Calculated properties

InLiO (C2/m, No. 12), 4 GPa
functional: GGA-PBE
atomic volume: 16 Å^3/atom

V3Cr2C (P4_132, No. 213)
functional: GGA-PBE
highest spin magnetic moment among all atomic sites: 0.000 μB

Pb2Hf2N3F3 (Pmmm), at 4 GPa
functional: GGA-PBE
atomic volume: 15 Å^3/atom

ZnGeN2 (P2_1/c, No. 14), +1% uniaxial strain parallel to [100]
functional: GGA-PBE
directional harmonic mean hole mass ⟨1/mh*⟩⁻¹: 0.576 mₑ
E_strained − E_unstrained: 0.644 meV per atom
uniaxial normal stress (compression negative): 1.779 GPa

TiW (Pm-3m, No. 221), (001) plane strained biaxially by +1%
functional: EAM (force field)
lowest optical phonon frequency at Γ (imaginary shown as negative): 242.8 cm^-1

LiHS (Pcca)
functional: HSE06@PBE
computed band-gap energy: 4.6 eV

ordered CuIn0.5Ga0.5O2 (P-3m1, No. 164), +2% uniaxial strain parallel to [0001]
functional: MACE-MPA-0 (machine-learned potential)
E_strained − E_unstrained: 4.423 meV per atom
uniaxial normal stress (compression negative): 5.458 GPa

TiBi2AlO6 (R-3, No. 148), (0001) plane strained biaxially by +2.4%
functional: r²SCAN
near-Fermi-level density of states (DOS, window half-width ≈ 0.2 eV): 0.240 states/eV per atom

epsilon-Fe2N-type W2C, (0001) plane strained biaxially by +3%
functional: r²SCAN
near-Fermi-level density of states (DOS, window half-width ≈ 0.2 eV): 0.597 states/eV per atom
E_strained − E_unstrained: 32.34 meV per atom
average in-plane stress (σxx + σyy)/2 (tensile > 0): 13.45 GPa

TaSbO5 (Cmcm), at 1.5 GPa
functional: GGA-PBE
lattice parameter a: 7.491 angstrom
unit-cell parameter b: 9.204 angstrom
c lattice constant: 7.487 angstrom
ρ_calc: 4.924 g/cm³
⟨dNN⟩: 1.900 angstrom
shortest Sb nearest-neighbour distance: 1.882 angstrom

CdCrSe2 (R3m, No. 160), -2% uniaxial strain parallel to [11-20]
functional: GGA-PBEsol
atomic volume: 26 Å^3/atom

ordered Ba0.5Ca0.5SnO3 (Amm2, No. 38)
functional: r²SCAN
ρ_calc: 6.238 g/cm³
⟨dNN⟩: 2.149 angstrom
lattice parameter a: 8.138 angstrom
unit-cell parameter b: 5.756 angstrom
c lattice constant: 5.806 angstrom
average of the 6 shortest interatomic distances from the Sn site: 2.043 angstrom